We ran r2SCAN+rVV10 on the reaction Si-CH3 + CH3OH → Si-OCH3 + CH4 of one molecule with one Si-CH3 bond in a-SiCN:H (39 at.% H, Si36N22C28H54) (product geometry after breaking one typical 1.87 Å bond that joined the target Si (neighbors: 1 N, 3 C) to the leaving C (neighbors: 3 H, 1 Si, angles to this bond 111°, 111° and 112°)) (remark: the glass is a bond-switching model) and found that its interatomic distance from the attacked Si center to the O of the reacting molecule is 1.66 Å.